At the HSE06+SOC level, electrons in the conduction band of ZnCu2SiSe4 (#31) shows a Seebeck coefficient (1e+18 cm⁻³ doping, 300 K) of -260 μV K⁻¹, a Seebeck coefficient (1e+19 cm⁻³ doping, 300 K) of -99 μV K⁻¹ and a Seebeck coefficient (1e+20 cm⁻³ doping, 300 K) of -34 μV K⁻¹. At the r²SCAN+SOC level, mobile holes (h⁺) in AuAgTe (#12) (remark: The undoped crystal's own electrons and holes change the coefficient by 10 μV/K or more up to 10²¹ per cm³ at 300 K, up to 10²¹ at 600 K and up to 10²¹ at 900 K, and the second set's often at heavier doping and lower temperature too. Those values hang on the overlap, and on giving electrons and holes the same relaxation time. r2SCAN can close a real gap. HSE06 gives these bands no gap) shows a Seebeck coefficient (1e+18 cm⁻³ doping, 300 K) of 8 μV K⁻¹, a Seebeck coefficient (1e+19 cm⁻³ doping, 300 K) of 8 μV K⁻¹, a Seebeck coefficient (1e+20 cm⁻³ doping, 300 K) of 9 μV K⁻¹ and a Seebeck coefficient (1e+21 cm⁻³ doping, 300 K) of 15 μV K⁻¹. At the HSE06+SOC level, electrons in Cu2MgSnTe4 (I-4) shows a Seebeck coefficient (1e+18 cm⁻³ doping, 300 K) of -390 μV K⁻¹, a Seebeck coefficient (1e+19 cm⁻³ doping, 300 K) of -202 μV K⁻¹, a Seebeck coefficient (1e+20 cm⁻³ doping, 300 K) of -69 μV K⁻¹ and a Seebeck coefficient (1e+21 cm⁻³ doping, 300 K) of -30 μV K⁻¹. At the r²SCAN+SOC level, mobile holes (h⁺) in Na4P4O12·4H2O (#2) (remark: The holes are so heavy that they may hop rather than move in bands, which the calculation assumes) shows a Seebeck coefficient (1e+18 cm⁻³ doping, 300 K) of 733 μV K⁻¹, a Seebeck coefficient (1e+19 cm⁻³ doping, 300 K) of 535 μV K⁻¹, a Seebeck coefficient (1e+20 cm⁻³ doping, 300 K) of 336 μV K⁻¹ and a Seebeck coefficient (1e+21 cm⁻³ doping, 300 K) of 141 μV K⁻¹.